Crystal & Theory & Enthalpy of formation [eV/atom] \\
\hline
high-temperature tetragonal NbPO₅ & HSE06 & -2.66 \\